Simulation summary

H2 on Ir(211) with 1.8 preadsorbed CH2CHCH2 per nm², slab cell with a surface area of 1.09 nm² by rev-vdW-DF2 (remark: it may split as it lands) -> adsorbate net charge from Bader charge analysis -0.02 e, work-function difference between the surface with and without the adsorbate 0.00 eV, maximum harmonic vibrational wavenumber of the adsorbate 4231 cm⁻¹
C6H8 (1,3-cyclohexadiene) adsorbed on Mo(110) precovered by 3.6 N(CH3)2 per nm², 1.12 nm² cell, chd: 1,3-cyclohexadiene by rev-vdW-DF2 (remark: the layer rearranges into a higher form than its reference, and a lower one may exist) -> adsorbate net charge from Bader charge analysis -1.02 e, work-function difference between the surface with and without the adsorbate -0.07 eV, maximum harmonic vibrational wavenumber of the adsorbate 3057 cm⁻¹